{"formula": "CoSb₂Te₅", "sg": "P1, no. 1", "xc": "r2SCAN+rVV10", "cell volume per atom [Å³/atom]": 29.8}
{"formula": "CuCo₃O₄", "sg": "P-4m2, no. 115", "xc": "r2SCAN+U", "net magnetic moment μ [μ_B/atom]": 0.00}